ordered La2GeS0.5Se0.5 [P2/m, monoclinic] by r²SCAN -> volume per atom 29 Å³ per atom